Simulation summary

BaTi2O5 (C2/m) by DFT (PBEsol) -> formation energy -3.2 eV/atom
Rh7Au (Fm-3m) by DFT-LDA -> Poisson's ratio (Hill average) 0.297, longitudinal speed of sound in a polycrystal 5.909 km/s, transverse speed of sound in a polycrystal 3.176 km/s, elastic Debye temperature 441.3 K